HF/AcOH-induced Si–O scission in Si(OH)2F-OSiH3 (a cluster mimicking SiO2) in aqueous medium, reactants plus 3 explicit H2O, preformed etchant complex conc. 1 M, associative mechanism | ωB97M-V/C-PCM//B3LYP-D4 (remark: this method missed its lab check) | Gibbs free energy of the reactant complex relative to the separated reactants at 25 °C 29.9 kJ/mol | G(TS1) − G(separated reactants) for Si–F formation at 25 °C 51.5 kJ/mol | free-energy difference at 25 °C (first intermediate, an adduct, minus separated reactants) 21.1 kJ/mol | relative free energy of the second transition structure (H transfer) at 25 °C, with the sum of the isolated reactants set to zero 38.3 kJ/mol | Gibbs free energy of the second intermediate (adduct) relative to the separated reactants at 25 °C 34.2 kJ/mol | Gibbs free energy of TS3 (Si-O bond cleavage) relative to the separated reactants at 25 °C 31.8 kJ/mol
one Hf atom on free-standing monolayer 1T-ZrS2 with two S vacancies, one in each face and as close as they can be, at the transition state for passing through | r2SCAN+rVV10 | energy penalty for distorting the sheet 1.67 eV
CH2-bridged OSG (SiCOH) with CH2 at 25% of the bridging sites (modeled as Si32C16O48H32), one N2 molecule, bottleneck geometry for a single cell: centre to nearest atom of the empty glass 2.47 Å, ring composition 7 Si and 7 O, shortest guest–glass separation N···O 2.69 Å | r2SCAN+rVV10 (remark: not checked against measurements; the glass is a bond-switching model) | permeation barrier (highest point on the lowest-barrier path through the glass, relative to the free gas) 0.44 eV | diffusion activation energy ED (maximum along the most favourable pathway through the glass, measured from the most stable site) 0.68 eV | ZPE correction to the permeation barrier 0.05 eV
amorphous InGaZnO4 of low density (5.53 g/cm³), O atom (bonded to 2 Ga and 1 Zn; 3.31 Å from the defect) at interstitial H (charge -1; as H on metal; nearest metals In at 1.9 Å, In at 2.0 Å, Zn at 2.2 Å, Ga at 3.2 Å and Zn at 3.3 Å) | DFT-r2SCAN (remark: such values missed their lab check; a learned potential made the glass; usually not the lowest form at this charge) | oxygen-17 quadrupolar coupling C_Q 4.95 MHz | electric field gradient asymmetry parameter 0.22
211 MAX phase AlCV2, relaxed using the r2SCAN functional | DFT-PBEsol | ballistic-limit conductance per cross-sectional area, current crossing the (0001) plane 0.335 ×10¹⁵ S/m² | ballistic-limit conductance per cross-sectional area, current crossing the (10-10) plane 0.733 ×10¹⁵ S/m² | ballistic-limit conductance per cross-sectional area, current crossing the (11-20) plane 0.731 ×10¹⁵ S/m² | ballistic-limit conductance per cross-sectional area, current crossing the (10-11) plane 0.725 ×10¹⁵ S/m²
isolated slab of 6 cation layers cut parallel to the (100) plane of β-Ga2O3 (space group C2/m), indexing cell: 12.2 × 3.0 × 5.8 Å, adsorbates: none | r2SCAN+rVV10 (remark: this method missed its lab check) | cation layer 1–2 spacing change vs. bulk (layer 1 at surface, avg. of both sides) -0.1 % | cation layer 2–3 spacing change vs. bulk (layer 1 at surface, avg. of both sides) -1.1 % | cation layer 3–4 spacing change vs. bulk (layer 1 at surface, avg. of both sides) -0.1 %
reaction CH3OH* + Cl* → CH3O* + HCl* on the W(110) surface | harmonic transition-state theory on RPBE//rev-vdW-DF2 | log10 of the forward rate constant in s⁻¹ at 200 °C, per site at unit coverages 2.4 | log10 of the forward rate constant in s⁻¹ at 300 °C, per site at unit coverages 4.6 | log10 of the forward rate constant in s⁻¹ at 400 °C, per site at unit coverages 6.1 | log10 of the backward rate constant in site⁻¹ s⁻¹ at 300 °C and unit coverages 11.4
In on Sn's site beside a vacancy of S in free-standing monolayer 1T-SnS2 | DFT-HSE06 (remark: not checked against measurements) | formation energy when neutral (from solid In, α-Sn and α-S) 1.32 eV
gas-phase dissociative electron attachment e⁻ + Ta(NtBu)(NEtMe) → Ta(NtBu) + NEtMe⁻ | ωB97M-V//ωB97X-D3(BJ) (remark: not checked against measurements) | reaction threshold energy from thermochemistry at 0 K 3.09 eV
the gas-phase reaction SnF4 + H2S → SnF3(SH) + HF | r2SCAN-D4//PBE0-D3(BJ) (remark: not checked against measurements; the barrier from the reactants' complex may be much higher) | one-step enthalpic barrier at 298 K, measured from the isolated reactants -11.2 kJ/mol
gas-phase dissociative ionization e⁻ + InCl3(NHMe2) → InCl2(NHMe2)⁺ + Cl + 2 e⁻ | B2GP-PLYP-D3(BJ)//ωB97X-D3(BJ) (remark: not checked against measurements) | reaction threshold energy from thermochemistry at 0 K 10.78 eV
decomposition of adsorbed CNH to adsorbed NH and adsorbed atomic carbon on Al/Ni-terminated NiAl(110) | rev-vdW-DF2 (remark: this method missed its lab check) | forward barrier Ea,fwd, referenced to the adsorbed reactant 1.01 eV